Simulation summary

Hf_W–H_ad complex in free-standing monolayer 2H-WSe<sub>2</sub> / r2SCAN+rVV10 / lowest-energy charge state for a mid-gap Fermi level -1 e
copper atom replacing sulfur in a free-standing 2H-MoS<sub>2</sub> monolayer / dielectric-dependent range-separated hybrid r2SCAN / lowest-energy charge state for a mid-gap Fermi level 0.00 e / highest thermodynamically stable charge state 1 e / lowest accessible stable charge state q -1 e
Bi adatom on free-standing monolayer 2H-WS<sub>2</sub> / dielectric-dependent range-separated hybrid r2SCAN / lowest-energy charge state for a mid-gap Fermi level 0.00 e / highest thermodynamically stable charge state 1 e / lowest accessible stable charge state q 0.00 e